Simulation summary

## bare Pt(111) surface relative to amorphous SiO2 with 4.1 OH nm⁻², initial uptake of bis(acetylacetonato)dicarbonylruthenium with no inhibitor, gas-phase precursor at a pressure of 10 Pa
transition-state theory on rev-vdW-DF2//r2SCAN+rVV10 (no better than guessing on published processes) results
remark: this method missed its lab check on sticking probabilities; first steps on ideal surfaces, not a film's selectivity; one patch of a glass that a learned potential made; the limits are for a further step that takes 1 s or no time; the slab has a lower form; this approach missed its lab check on selectivity; uptake on Pt(111) may be too high; uptake on SiO2 is rough
lower limit of the common logarithm of the Pt(111)-to-SiO2 uptake-rate ratio at 150 °C: 6.8
upper bound of log_10(r_Pt(111)/r_SiO2), r = uptake rate, at 150 °C: 12.8